Calculated properties

[r²SCAN] HfC [Fm-3m], dissolved Zn, rich limits set by the pure elements or spontaneous vacancies, ignoring other compounds (remark: not checked against measurements): Hf-rich equilibrium activation enthalpy of interstitial diffusion, with its most stable site as the zero of energy = 5.45 eV, C-rich equilibrium activation enthalpy of interstitial diffusion, with its most stable site as the zero of energy = 4.00 eV
[optB86b-vdW on r2SCAN geometries] NbN [P-6m2], Sn dissolved, rich limits from the elemental reference phases or the onset of spontaneous vacancy formation, neglecting secondary compound phases (remark: not checked against measurements): Nb-rich equilibrium activation enthalpy of interstitial diffusion, with its most stable site as the zero of energy = 11.84 eV, N-rich equilibrium activation enthalpy of interstitial diffusion, with its most stable site as the zero of energy = 14.51 eV
[PBEsol on r2SCAN geometries] ZrC [Fm-3m], dissolved Pt, rich limits set by the pure elements or spontaneous vacancies, ignoring other compounds (remark: not checked against measurements): Zr-rich equilibrium activation enthalpy of interstitial diffusion, with its most stable site as the zero of energy = 6.03 eV, C-rich equilibrium activation enthalpy of interstitial diffusion, with its most stable site as the zero of energy = 5.39 eV
[optB86b-vdW on r2SCAN geometries] TiC [Fm-3m], Na dissolved, rich limits from the elemental reference phases or the onset of spontaneous vacancy formation, neglecting secondary compound phases (remark: not checked against measurements): Ti-rich equilibrium activation enthalpy of interstitial diffusion, with its most stable site as the zero of energy = 3.77 eV, C-rich equilibrium activation enthalpy of interstitial diffusion, with its most stable site as the zero of energy = 4.63 eV
[optB86b-vdW on r2SCAN geometries] MoC [P-6m2], Mg dissolved, rich limits from the elemental reference phases or the onset of spontaneous vacancy formation, neglecting secondary compound phases (remark: not checked against measurements): Mo-rich equilibrium activation enthalpy of interstitial diffusion, with its most stable site as the zero of energy = 5.84 eV, C-rich equilibrium activation enthalpy of interstitial diffusion, with its most stable site as the zero of energy = 6.29 eV
[PBEsol on r2SCAN geometries] TiN [Fm-3m], V dissolved, rich limits from the elemental reference phases or the onset of spontaneous vacancy formation, neglecting secondary compound phases (remark: not checked against measurements): Ti-rich equilibrium activation enthalpy of interstitial diffusion, with its most stable site as the zero of energy = 7.86 eV, N-rich equilibrium activation enthalpy of interstitial diffusion, with its most stable site as the zero of energy = 10.40 eV
[r²SCAN] WN [Pm-3m], V dissolved, rich limits from the elemental reference phases or the onset of spontaneous vacancy formation, neglecting secondary compound phases (remark: not checked against measurements; this route is in doubt): W-rich equilibrium activation enthalpy of interstitial diffusion, with its most stable site as the zero of energy = 6.79 eV, N-rich equilibrium activation enthalpy of interstitial diffusion, with its most stable site as the zero of energy = 6.79 eV